Q: What does Boltzmann equation in the hybrid HSE06 give for YSc2N3 (P-3m1)?
A: The lattice thermal conductivity anisotropy ratio κ_max/κ_min at 300 K (BTE, HSE06) is 1.11, the lowest directional lattice thermal conductivity at 300 K from the Boltzmann transport equation with HSE06 is 15.06 W/m·K, the mean relative phonon linewidth at 300 K (HSE06) is 1.7 % and the orientationally averaged κph at T = 300 K from the BTE with HSE06 force constants is 16.20 W/m·K.

Q: What does Boltzmann equation in the hybrid HSE06+D3 give for Sn₂Te₃ (R3̄m, #166) (remark: without scattering by electrons; metallic, and in good metals electrons carry most of the heat; the lattice part leaves out scattering by electrons, so may be too high)?
A: The lattice thermal conductivity anisotropy ratio κ_max/κ_min at 300 K (BTE, HSE06) is 1.46, the lowest directional lattice thermal conductivity at 300 K from the Boltzmann transport equation with HSE06 is 1.82 W/m·K and the HSE06 lattice thermal conductivity κ_lat at 300 K, averaged over x, y and z is 2.37 W/m·K.